First-principles data

When In2Ga2SSe3 in R3m, no. 160 is calculated with PBE+D3(BJ), the CBM effective mass is 0.10 m₀.
We ran GGA-PBE on a nanosheet of Sb2OTe2 and found that its CBM effective mass is 0.82 m₀.
When Sc2AlN3 in Immm (+1% biaxial strain in the (001) plane) is calculated with MS2 (remark: doubtful), the CBM effective mass is 0.34 m₀.
We ran r²SCAN on Sr2HfTiO6 in Pmm2 (-1.5% biaxial strain in the (001) plane) and found that its CBM effective mass is 1.80 m₀.
When a nanosheet of W2S3Se (strained +1% along both in-plane axes) is calculated with LDA, the CBM effective mass is 0.27 m₀.
When C5Si in P-3m1, no. 164 is calculated with GGA-PBEsol, the CBM effective mass is 0.48 m₀.
When corundum-type Mg4Ta2O9 is calculated with TPSS, the CBM effective mass is 1.13 m₀.
We ran GGA-PBEsol on Sr2AlBiO6 in Fm-3m (at 9 GPa) and found that its CBM effective mass is 0.22 m₀.
When Li5SbO5 in C2/m, no. 12 (-3% strain applied along the [001] axis) is calculated with GGA-PBE, the CBM effective mass is 0.53 m₀.
We ran LDA on InGaSSe in Cm, no. 8 and found that its CBM effective mass is 0.20 m₀.
When Ga8PAs6Sb in Pmm2, no. 25 (ε_biax = +2% in the (001) plane) is calculated with GLLB-SC, the CBM effective mass is 0.04 m₀.
When HfMoO5 in Pmn21 (-1.2% uniaxial strain along [010]) is calculated with GGA-PBE, the CBM effective mass is 1.05 m₀.
We ran LDA on KPCO in R3m, no. 160 and found that its CBM effective mass is 0.75 m₀.
We ran r²SCAN on MgCdZn2O4 in Pm, no. 6 (strained +3% in shear between [100] and [010]) and found that its CBM effective mass is 0.22 m₀.
We ran LAK on iron trigallide in P4_2/mnm, no. 136 and found that its CBM effective mass is 0.97 m₀.
We ran r²SCAN on Al5BN6 in P3m1, no. 156 (at 2.5 GPa) and found that its CBM effective mass is 0.37 m₀.